{"formula": "OH-terminated amorphous SiO₂ (4.1 OH nm⁻²)", "case": "bis(cyclopentadienyl)ruthenium adsorbed on a full inhibitor layer of (dimethylamino)trimethylsilane (bound by SiMe3(NMe2) + H* → SiC3H9* + C2H7N; 2.8 per nm²), 10 Pa gas pressure, 1.45 nm² cell", "xc": "transition-state theory on optB88-vdW//r²SCAN+rVV10", "remark": "not checked against measurements; one patch of a glass that a learned potential made; the slab has a lower form; with estimated vibrations", "log10 of the equilibrium fractional coverage of the molecular (non-dissociated) precursor state at 250 °C, ignoring its reactions": -6.3}
{"formula": "bare Co(0001) slab", "case": "tricarbonyl(trimethylenemethane)ruthenium adsorbed on a full inhibitor layer of acetic acid (bound by AcOH → C2H3O2* + ½ H2; 6.8 per nm²), 10 Pa gas pressure, 1.47 nm² cell", "xc": "transition-state theory on rev-vdW-DF2//r²SCAN+rVV10", "remark": "not checked against measurements; with estimated vibrations", "log10 of the equilibrium fractional coverage of the molecular (non-dissociated) precursor state at 250 °C, ignoring its reactions": -10.5}
{"formula": "OH-terminated amorphous Ta₂O₅ (4.7 OH nm⁻²)", "case": "MoCl5 adsorbed on a full inhibitor layer of bis(dimethylamino)dimethylsilane (bound by SiMe2(NMe2)2 + H* → SiC4H12N* + C2H7N; 3.1 per nm²), less one molecule per cell,, 10 Pa gas pressure, 1.27 nm² cell", "xc": "transition-state theory on rev-vdW-DF2//r²SCAN+rVV10", "remark": "not checked against measurements; one patch of a glass that a learned potential made; the adsorbed precursor is ionized, so this holds only at about one per cell; the slab has a lower form; with estimated vibrations", "log10 of the equilibrium fractional coverage of the molecular (non-dissociated) precursor state at 400 °C, ignoring its reactions": -7.2}
{"formula": "bare Ru(0001)", "case": "tricarbonyl(trimethylenemethane)ruthenium adsorbed on a full inhibitor layer of methanethiol (bound by MeSH → CH3S* + ½ H2; 6.3 per nm²), 1.57 nm² cell, gas at 10 Pa", "xc": "transition-state theory on rev-vdW-DF2//r²SCAN+rVV10", "remark": "not checked against measurements; with estimated vibrations", "log10 of the equilibrium fractional coverage of the molecular (non-dissociated) precursor state at 250 °C, ignoring its reactions": -11.7}
{"formula": "bare Mo(110) slab", "case": "bis(cyclopentadienyl)dihydridomolybdenum adsorbed on a full inhibitor layer of aniline (bound by aniline → C6H6N* + ½ H2; 2.6 per nm²), less one molecule per cell,, 10 Pa gas pressure, 1.54 nm² cell", "xc": "transition-state theory on rev-vdW-DF2//r²SCAN+rVV10", "remark": "not checked against measurements; with estimated vibrations", "log10 of the equilibrium fractional coverage of the molecular (non-dissociated) precursor state at 250 °C, ignoring its reactions": 0.0}
{"formula": "amorphous Si3N4 with 4.3 NH2 and 4.3 NH per nm²", "case": "PH3 adsorbed, 1.16 nm² cell, gas at 10 Pa", "xc": "transition-state theory on optB88-vdW//r²SCAN+rVV10", "remark": "not checked against measurements; one patch of a glass that a learned potential made; the slab has a lower form", "log10 of the equilibrium fractional coverage of the molecular (non-dissociated) precursor state at 250 °C, ignoring its reactions": -7.6}
{"formula": "a-WO₃ with 4.1 OH/nm² (W native oxide model)", "case": "MoO2Br2 adsorbed, 10 Pa gas pressure, 1.46 nm² cell", "xc": "transition-state theory on ωB97M-V//r²SCAN+rVV10", "remark": "not checked against measurements; one patch of a glass that a learned potential made", "log10 of the equilibrium fractional coverage of the molecular (non-dissociated) precursor state at 250 °C, ignoring its reactions": -6.8}
{"formula": "bare Cu(111) slab", "case": "tricarbonyl(trimethylenemethane)ruthenium adsorbed on a full inhibitor layer of diethyl sulfide (bound by Et2S → C4H9S* + ½ H2; 2.7 per nm²), 10 Pa gas pressure, 1.48 nm² cell", "xc": "transition-state theory on optB88-vdW//r²SCAN+rVV10", "remark": "not checked against measurements; with estimated vibrations", "log10 of the equilibrium fractional coverage of the molecular (non-dissociated) precursor state at 250 °C, ignoring its reactions": -9.6}
{"formula": "OH-terminated amorphous Al₂O₃ (7.2 OH nm⁻²)", "case": "bis(ethylcyclopentadienyl)ruthenium adsorbed on a full inhibitor layer of (dimethylamino)trimethylsilane (bound by SiMe3(NMe2) + H* → SiC3H9* + C2H7N; 2.7 per nm²), 10 Pa gas pressure, 1.11 nm² cell", "xc": "transition-state theory on ωB97M-V//r²SCAN+rVV10", "remark": "not checked against measurements; one patch of a glass that a learned potential made; the slab has a lower form; with estimated vibrations", "log10 of the equilibrium fractional coverage of the molecular (non-dissociated) precursor state at 250 °C, ignoring its reactions": -6.7}
{"formula": "hydroxylated m-ZrO₂(-111) with 4.5 bridging OH/nm²", "case": "MoCl5 adsorbed on a full inhibitor layer of butanethiol (bound by BuSH + OH* → C4H9S* + H2O; 3.0 per nm²), 10 Pa gas pressure, 1.33 nm² cell", "xc": "transition-state theory on HSE06-D3(BJ)//r²SCAN+rVV10", "remark": "not checked against measurements; with estimated vibrations", "log10 of the equilibrium fractional coverage of the molecular (non-dissociated) precursor state at 400 °C, ignoring its reactions": 0.0}
{"formula": "bare Ge(100), with buckled dimers (p(2×2))", "case": "SiHCl3 adsorbed, 1.28 nm² cell, gas at 10 Pa", "xc": "transition-state theory on HSE06-D3(BJ)//r²SCAN+rVV10", "remark": "not checked against measurements", "log10 of the equilibrium fractional coverage of the molecular (non-dissociated) precursor state at 250 °C, ignoring its reactions": -6.2}
{"formula": "OH-terminated amorphous HfO₂ (6.7 OH nm⁻²)", "case": "MoCl5 adsorbed on a full inhibitor layer of bis(dimethylamino)dimethylsilane (bound by SiMe2(NMe2)2 + H* → SiC4H12N* + C2H7N; 1.7 per nm²), 10 Pa gas pressure, 1.19 nm² cell", "xc": "transition-state theory on HSE06-D3(BJ)//r²SCAN+rVV10", "remark": "not checked against measurements; its electronic state is in doubt; one patch of a glass that a learned potential made; with estimated vibrations", "log10 of the equilibrium fractional coverage of the molecular (non-dissociated) precursor state at 400 °C, ignoring its reactions": -6.9}
{"formula": "bare W(110)", "case": "isopropoxodimethylaluminium adsorbed on a full inhibitor layer of butanethiol (bound by BuSH → C4H9* + S* + ½ H2; 2.7 per nm²), 1.48 nm² cell, gas at 10 Pa", "xc": "transition-state theory on rev-vdW-DF2//r²SCAN+rVV10", "remark": "not checked against measurements; with estimated vibrations", "log10 of the equilibrium fractional coverage of the molecular (non-dissociated) precursor state at 250 °C, ignoring its reactions": -10.0}
{"formula": "bare Pt(111) slab", "case": "tricarbonyl(trimethylenemethane)ruthenium adsorbed on a full inhibitor layer of aniline (bound by aniline → aniline*; 1.8 per nm²), less one molecule per cell,, 10 Pa gas pressure, 1.67 nm² cell", "xc": "transition-state theory on rev-vdW-DF2//r²SCAN+rVV10", "remark": "not checked against measurements; with estimated vibrations", "log10 of the equilibrium fractional coverage of the molecular (non-dissociated) precursor state at 250 °C, ignoring its reactions": 0.0}
{"formula": "Cu₂O(100) surface bearing 5.6 bridging OH groups per nm², representing the native oxide of copper", "case": "MoF6 adsorbed, 10 Pa gas pressure, 1.43 nm² cell", "xc": "transition-state theory on optB88-vdW//r²SCAN+rVV10", "remark": "not checked against measurements; a structure isn't fully relaxed; an electron probably moves on adsorption; the adsorbed molecule is an ion", "log10 of the equilibrium fractional coverage of the molecular (non-dissociated) precursor state at 250 °C, ignoring its reactions": 0.0}
{"formula": "bare TiSi₂(001) in the C54 phase", "case": "bis(cyclopentadienyl)dimethylhafnium adsorbed, 10 Pa gas pressure, 1.57 nm² cell", "xc": "transition-state theory on optB88-vdW//r²SCAN+rVV10", "remark": "not checked against measurements; a lower, reacted state exists; the slab has a lower form", "log10 of the equilibrium fractional coverage of the molecular (non-dissociated) precursor state at 250 °C, ignoring its reactions": -0.8}